DFT results

We ran optB88-vdW//rev-vdW-DF2 on the reaction MoH2(cyclo[CCHCHCHCH])(Cp)* → MoH2(Cp)* + cyclo[CCHCHCHCH]* on Si-terminated tetragonal MoSi2(112) (remark: this method puts whole depositions too far uphill) and found that its reaction energy for separately adsorbed reactants and products is -0.17 eV.
We ran DD-PBE0 on HSE06 geometries on Va_In in cubic diindium trioxide (charge +1, spin 1, on the In site with 6 O at a mean 2.19 Å, about C1 symmetry, nucleus: In with 6 O at 2.13 to 2.20 Å, 2.17 Å from the atom with the most spin) (remark: a lower, rearranged state exists; the state is in doubt; the isotropic part lacks core polarization) and found that its Fermi contact hyperfine parameter a of ¹¹⁵In is -59.5 MHz and its axial hyperfine parameter b for indium-115 (with A∥ = a + 2b) is 0.47 MHz.
We ran transition-state theory on optB88-vdW//r2SCAN+rVV10 on Hf(NO3)4 adsorbed on amorphous TiO2 with 4.1 OH/nm² (A = 1.46 nm², P = 10 Pa) (remark: not checked against measurements; one patch of a glass that a learned potential made) and found that its lg θeq for molecular adsorption at 250 °C, with no reactions considered is -0.7.
We ran rev-vdW-DF2 on Ti(CH3)(NH3)Cl3* → Ti(NH3)Cl3* + CH3* on N/Ti-terminated TiN(100) and found that its length of the breaking Ti-C bond in the transition state is 3.63 Å, its magnitude of the imaginary frequency at the transition state in the rigid-slab approximation is 242 1/cm, its net atomic Bader charges summed over the adsorbate in the transition state is -0.85 e and its ZPE correction to Ea,fwd is -0.04 eV.
When the reaction Al(acac)* → Al* + acac* on Al-terminated RuAl(100) (acac: acetylacetonate) is calculated with harmonic transition-state theory on optB88-vdW//rev-vdW-DF2 (remark: the same calculation in rev-vdW-DF2 missed its lab check on barriers), the log10(kf/s⁻¹) at 200 °C is 0.6, the log10(kf/s⁻¹) at 300 °C is 3.1, the log10(kf/s⁻¹) at 400 °C is 4.8 and the log10(k_rev/s⁻¹) at 300 °C, per site at unit coverages is 11.6.
When SiH4 adsorbed on amorphous Si3N4 with 4.3 NH2 and 4.3 NH per nm² (coverage 0.86 per nm², intact) is calculated with RPA+rSE@PBEsol//r2SCAN+rVV10 (remark: not checked against measurements; one small patch, and a learned potential made the glass; the surface is metastable, as it has a lower form), the adsorption energy (negative if bound) is -0.35 eV.
We ran detailed balance with unit sticking on r2SCAN+rVV10//rev-vdW-DF2 on ZnI2 adsorbed on Mo(110) (remark: the same calculation in rev-vdW-DF2 missed its lab check on binding energies; a bond is so stretched that an adsorbate may be little more than its pieces; some starts fell apart, so it may be short-lived) and found that its log₁₀ of the desorption rate coefficient in s⁻¹ at 200 °C is -25.7, its log₁₀ of the desorption rate coefficient in s⁻¹ at 300 °C is -18.5 and its log₁₀ of the desorption rate coefficient in s⁻¹ at 400 °C is -13.4.
When an O atom (bonded to 4 Zn at 1.92 to 2.01 Å) in non-crystalline In–Ga–Zn oxide with [In]:[Ga]:[Zn] = 1:1:4 (quenched sample no. 2, free of defects) is calculated with r²SCAN (remark: such values missed their lab check; a learned potential made the glass), the ¹⁷O quadrupole coupling constant (C_Q) is 3.03 MHz and the EFG asymmetry parameter η is 0.78.
We ran scalar-relativistic ωB97M-V on a neutral Sn atom interacting with a neutral Pb atom in vacuum (lowest-energy electronic solution found, vs. two non-interacting atoms) (remark: not checked against measurements) and found that its potential energy of interaction with the atoms 0.4 Å apart is 8872.3 eV, its potential energy of interaction with the atoms 0.45 Å apart is 6225.5 eV, its potential energy of interaction with the atoms 0.5 Å apart is 4525.0 eV, its potential energy of interaction with the atoms 0.6 Å apart is 2556.1 eV, its potential energy of interaction with the atoms 0.7 Å apart is 1487.6 eV and its potential energy of interaction with the atoms 0.8 Å apart is 896.6 eV.
We ran r2SCAN+rVV10//rev-vdW-DF2 on cyclo[CCCHCHCHCH] adsorbed on Si-terminated Mo3Si(110) (remark: the same calculation in rev-vdW-DF2 missed its lab check) and found that its formation energy with CH4(g) and H2(g) as reference states is 7.57 eV.
When a surface W atom (bonded to 10 W, and to O and C of the adsorbate; 0.1 Å above the adsorbate-free surface's top heavy atom; one of 2 alike) beside reacted Mo(CO)6 (split into C5MoO5 (on W) and CO (on W)) on bare W(110) slab (surface concentration Γ = 0.88 nm⁻²) is calculated with RPBE ΔSCF on r2SCAN+rVV10 geometries (remark: its lab check passed, but had no case like this; other products may be lower), the BE(W 4f7/2) relative to the Fermi edge with single-line experimental calibration is 31.56 eV and the W 4f7/2 chemical shift referenced to the substrate's own W 4f7/2 line is 0.17 eV.
When the gas-phase dissociative electron attachment e⁻ + SiMe3(dmae) → SiMe3 + dmae⁻ (dmae: 2-dimethylaminoethoxo) is calculated with PBE0-D3(BJ)//ωB97X-D3(BJ) (remark: not checked against measurements), the thermochemical reaction threshold ΔE(0 K) is 3.10 eV.
We ran transition-state theory on ωB97M-V//r2SCAN+rVV10 on the reaction [C4H12NSi]* + Ru(PhEt)(Et-chd) → [C4H12NSi]Ru(PhEt)* + Et-chd (Ru(PhEt)(Et-chd) = (1-ethyl-1,4-cyclohexadiene)(ethylbenzene)ruthenium) at a full inhibitor layer of bis(dimethylamino)dimethylsilane (bound by SiMe2(NMe2)2 + H* → SiC4H12N* + C2H7N; 0.7 per nm²) on methylated a-SiO2 slab modeling SiOCH, bearing 2.8 Si-CH3 groups and 1.4 OH groups per nm² (A = 1.45 nm², P = 10 Pa) (remark: not checked against measurements; from a constrained structure, not a true saddle; one patch of a glass that a learned potential made; the slab may have a lower form; with estimated vibrations) and found that its lg(k/s⁻¹) for the reaction starting from the adsorbed state, 250 °C is -13.9.
We ran ωB97M-V//ωB97X-D3(BJ) on the gas-phase dissociation VO2F⁺ → VO2 + F⁺ (remark: not checked against measurements; the double hybrid and the other functionals disagree) and found that its fragmentation energy at 0 K is 11.56 eV.
We ran HSE on N_i in α-aluminium trifluoride and found that its d_min(N–F), q = +1 is 1.39 Å, its d_min(N–F), q = 0 is 1.35 Å and its d_min(N–F), q = -1 is 1.46 Å.
We ran B3LYP-D4/C-PCM with no outer waters on aqueous [Pd(C2H8N2)(H2O)2]²⁺ (square planar, singlet, ligand bound by 2 amine N; ligand, in any protonation state: ethylenediamine) and found that its r(O–H) for the most positive H is 0.974 Å, its ZPE correction is 440.7 kJ/mol and its CN_Pd is 4.
When atomic hydrogen adsorbed on a freestanding buckled honeycomb monolayer of antimony is calculated with r2SCAN+rVV10 (remark: not checked against measurements), the neutral defect formation energy referenced to H2 gas is 1.08 eV.
We ran CCSD(T)//ωB97X-D3(BJ) on SiF2⁻ formation through loss of neutral NCO in DEA to gaseous SiF2(NCO) (remark: not checked against measurements) and found that its thermochemical reaction threshold ΔE(0 K) is 2.71 eV.
We ran r2SCAN (VASP) on substitutional Bi on the P site at the (111) intrinsic stacking fault in AlP (aluminum monophosphide) [#216] (charge state 0) (remark: not checked against measurements) and found that its E_seg at the site nearest the fault plane, negative for binding is -0.032 eV.
When substitutional Ta at the Ti site 1.3 Å below the Al-terminated Al3Ti(110) surface is calculated with r2SCAN+rVV10 on rescaled rev-vdW-DF2 geometries (remark: the same calculation in rev-vdW-DF2 missed its lab check on pure metals), the formation energy of substitutional Ta on the Ti site (referenced to the elemental solids) is 0.16 eV and the solute segregation energy (zero at the corresponding site 4.0 Å deep, negative where this site is more stable) is -0.05 eV.
When the dissociation step *CH3C(O)2CC(CH)O → *CH3C(O)O + *CHC(C)O on the (10-15) facet of Ru is calculated with RPBE//rev-vdW-DF2 (remark: not checked against measurements), the reaction energy for separately adsorbed reactants and products is -1.63 eV.
We ran harmonic transition-state theory on rev-vdW-DF2 on CH3CO* → CH3C* + O* on Rh(111) precovered with 6.0 × 10¹⁴ CH3C cm⁻² (A = 1.01 nm²) (remark: this method missed its lab check on clean surfaces' barriers) and found that its log10(kf/s⁻¹) at 200 °C is -5.0, its log10(kf/s⁻¹) at 300 °C is -1.9, its log10(kf/s⁻¹) at 400 °C is 0.3 and its log10(k_rev/s⁻¹) at 300 °C, per site at unit coverages is -1.4.
We ran LAK on r2SCAN geometries on an H atom (of a hydroxyl; nearest O at 0.993 and 1.63 Å; its O has Ga at 1.86 Å (which has 5 O), Zn at 2.17 Å (4 O), Zn at 2.28 Å (4 O)) at interstitial H (charge -1; as a hydroxyl; nearest metals Ga at 2.4 Å, Zn at 2.5 Å, Zn at 2.5 Å, Zn at 2.6 Å and Zn at 3.0 Å) in a-Ga-Zn-O (cation ratio Ga:Zn = 1:2) (remark: such values missed their lab check, which had only other elements; a learned potential made the glass; it may ionize in a larger cell; metals trap two of the electrons, and in HSE06 such forms are almost never as stable as charge +1) and found that its ²H quadrupolar coupling constant (C_Q) is 0.207 MHz and its EFG asymmetry parameter η is 0.07.
When an O atom (bonded to 1 In and 2 Ga at 1.82 to 2.18 Å) in non-crystalline In–Ga–Zn oxide with [In]:[Ga]:[Zn] = 2:3:1 (quenched sample no. 1, free of defects) is calculated with r²SCAN (remark: such values missed their lab check; a learned potential made the glass), the ¹⁷O quadrupole coupling constant (C_Q) is 4.65 MHz and the EFG asymmetry parameter η is 0.56.